DFT results

At the HSE06 hybrid DFT level, OsO2 (P42/mnm) shows a calculated direct gap E_g^dir of 0.50 eV and a ρ_calc of 11.49 g/cm^3. When OsO2 (P42/mnm) is measured, the density is 11.44 g/cm³ (rutile, X-ray density).